{"compound": "tetragonal Ca2 Ga4 Ni1 Rh3", "space_group": "No. 115", "method": "r2SCAN", "Bader partial charge averaged over Ca sites [e]": 1.43, "Bader partial charge averaged over Ni sites [e]": -0.37, "Bader partial charge averaged over Rh sites [e]": -1.09, "Bader partial charge averaged over Ga sites [e]": 0.20}
{"compound": "monoclinic Ag1 Al2 Au6", "space_group": "No. 12", "method": "r2SCAN", "Bader partial charge averaged over Ag sites [e]": 0.24, "Bader partial charge averaged over Au sites [e]": -0.72, "Bader partial charge averaged over Al sites [e]": 2.03}
{"compound": "tetragonal Ir1 P4 Rh3 Y2", "space_group": "No. 115", "method": "r2SCAN", "Bader partial charge averaged over Y sites [e]": 1.78, "Bader partial charge averaged over Rh sites [e]": -0.48, "Bader partial charge averaged over Ir sites [e]": -0.63, "Bader partial charge averaged over P sites [e]": -0.37}
{"compound": "monoclinic Nb7 Te12", "space_group": "No. 12", "method": "r²SCAN+rVV10", "Bader partial charge averaged over Nb sites [e]": 1.15, "Bader partial charge averaged over Te sites [e]": -0.67}
{"compound": "orthorhombic Ag4 Mg1 Sn1", "space_group": "No. 65", "method": "r2SCAN", "Bader partial charge averaged over Mg sites [e]": 1.58, "Bader partial charge averaged over Ag sites [e]": -0.32, "Bader partial charge averaged over Sn sites [e]": -0.31}
{"compound": "tetragonal Ag3 Sc1 Y2", "space_group": "No. 123", "method": "r2SCAN", "Bader partial charge averaged over Y sites [e]": 1.58, "Bader partial charge averaged over Sc sites [e]": 1.54, "Bader partial charge averaged over Ag sites [e]": -1.57}
{"compound": "monoclinic Cu2 Pd4 Pt3", "space_group": "No. 12", "method": "r2SCAN", "Bader partial charge averaged over Pd sites [e]": 0.02, "Bader partial charge averaged over Pt sites [e]": -0.27, "Bader partial charge averaged over Cu sites [e]": 0.37}
{"compound": "Y4Se3S", "space_group": "Cmmm", "method": "r2SCAN", "Bader partial charge averaged over Y sites [e]": 1.69, "Bader partial charge averaged over Se sites [e]": -1.61, "Bader partial charge averaged over S sites [e]": -1.91}
{"compound": "monoclinic Ga1 Mg2 Zn1", "space_group": "No. 11", "method": "r2SCAN", "Bader partial charge averaged over Mg sites [e]": 1.51, "Bader partial charge averaged over Zn sites [e]": -1.39, "Bader partial charge averaged over Ga sites [e]": -1.64}
{"compound": "triclinic C₂₄H₃₀N₂O₆", "space_group": "No. 1", "method": "r²SCAN+rVV10", "Bader partial charge averaged over C sites [e]": 0.30, "Bader partial charge averaged over H sites [e]": 0.08, "Bader partial charge averaged over O sites [e]": -1.20, "Bader partial charge averaged over N sites [e]": -1.28}
{"compound": "tetragonal Ba6 Hf5 S16", "space_group": "No. 139", "method": "r²SCAN+rVV10", "Bader partial charge averaged over Ba sites [e]": 1.55, "Bader partial charge averaged over Hf sites [e]": 2.25, "Bader partial charge averaged over S sites [e]": -1.29}
{"compound": "orthorhombic Pd1 Pt6 Zn5", "space_group": "No. 71", "method": "r2SCAN", "Bader partial charge averaged over Pd sites [e]": -0.05, "Bader partial charge averaged over Pt sites [e]": -0.56, "Bader partial charge averaged over Zn sites [e]": 0.69}
{"compound": "Fe12CoGe3", "space_group": "Pm-3m", "method": "r2SCAN", "Bader partial charge averaged over Fe sites [e]": 0.10, "Bader partial charge averaged over Co sites [e]": -0.04, "Bader partial charge averaged over Ge sites [e]": -0.40}
{"compound": "cubic Au2 Hf1 Zn1", "space_group": "No. 225", "method": "r2SCAN", "Bader partial charge averaged over Hf sites [e]": 1.87, "Bader partial charge averaged over Au sites [e]": -1.13, "Bader partial charge averaged over Zn sites [e]": 0.39}
{"compound": "CaTiF6", "space_group": "Fm-3m", "method": "r2SCAN", "Bader partial charge averaged over Ca sites [e]": 1.73, "Bader partial charge averaged over Ti sites [e]": 2.58, "Bader partial charge averaged over F sites [e]": -0.72}
{"compound": "orthorhombic P1 Pd1 Pt1 Sr1", "space_group": "No. 44", "method": "r2SCAN", "Bader partial charge averaged over Sr sites [e]": 1.44, "Bader partial charge averaged over Pd sites [e]": -0.39, "Bader partial charge averaged over Pt sites [e]": -0.79, "Bader partial charge averaged over P sites [e]": -0.26}
{"compound": "tetragonal Ir2 La2 Mg1", "space_group": "No. 127", "method": "r2SCAN", "Bader partial charge averaged over La sites [e]": 1.38, "Bader partial charge averaged over Mg sites [e]": 1.16, "Bader partial charge averaged over Ir sites [e]": -1.96}
{"compound": "monoclinic Ga2 Ge4 Sr3", "space_group": "No. 12", "method": "r2SCAN", "Bader partial charge averaged over Sr sites [e]": 1.35, "Bader partial charge averaged over Ga sites [e]": 0.02, "Bader partial charge averaged over Ge sites [e]": -1.03}
{"compound": "triclinic F1 O3 P1 Zn1", "space_group": "No. 2", "method": "r2SCAN", "Bader partial charge averaged over Zn sites [e]": 1.46, "Bader partial charge averaged over P sites [e]": 3.91, "Bader partial charge averaged over O sites [e]": -1.51, "Bader partial charge averaged over F sites [e]": -0.83}
{"compound": "monoclinic C₆H₆F₄N₄O₈", "space_group": "No. 14", "method": "r²SCAN+rVV10", "Bader partial charge averaged over C sites [e]": 1.29, "Bader partial charge averaged over H sites [e]": 0.28, "Bader partial charge averaged over O sites [e]": -0.82, "Bader partial charge averaged over N sites [e]": -0.04, "Bader partial charge averaged over F sites [e]": -0.67}
{"compound": "triclinic C₁₃H₁₅ClN₄O₃", "space_group": "No. 1", "method": "r²SCAN+rVV10", "Bader partial charge averaged over C sites [e]": 0.57, "Bader partial charge averaged over H sites [e]": 0.09, "Bader partial charge averaged over O sites [e]": -1.13, "Bader partial charge averaged over N sites [e]": -1.28, "Bader partial charge averaged over Cl sites [e]": -0.19}
{"compound": "monoclinic H3 O8 V1 Y3", "space_group": "No. 11", "method": "r²SCAN+U", "Bader partial charge averaged over Y sites [e]": 2.27, "Bader partial charge averaged over V sites [e]": 2.12, "Bader partial charge averaged over O sites [e]": -1.33, "Bader partial charge averaged over H sites [e]": 0.57}
{"compound": "orthorhombic Cu1 F7 Ru1", "space_group": "No. 74", "method": "r²SCAN+U", "Bader partial charge averaged over Cu sites [e]": 1.51, "Bader partial charge averaged over Ru sites [e]": 2.54, "Bader partial charge averaged over F sites [e]": -0.58}
{"compound": "tetragonal Ir5 Mn1 Ti4", "space_group": "No. 123", "method": "r2SCAN", "Bader partial charge averaged over Ti sites [e]": 1.58, "Bader partial charge averaged over Mn sites [e]": 0.88, "Bader partial charge averaged over Ir sites [e]": -1.44}